Within HSE06 hybrid DFT, Cu<sub>2</sub>Mn<sub>3</sub>S<sub>4</sub> (Cc) is found to have a calculated least direct gap of 2.29 eV.
Hg<sub>2</sub>CdZnSe<sub>4</sub> (I-4) was studied in HSE06 hybrid DFT, where its calculated least direct gap equals 0.83 eV.
La<sub>2</sub>W<sub>2</sub>O<sub>9</sub> (P-1) was studied in HSE06 hybrid DFT, where its calculated least direct gap equals 4.63 eV, its density equals 7.44 g/cm³ and its energy above competing phases equals -5 meV/atom.
Within HSE06 hybrid DFT, Mg<sub>3</sub>CdSe<sub>4</sub> (P-43m) is found to have a calculated least direct gap of 3.03 eV and a calculated band gap with spin-orbit coupling of 2.90 eV.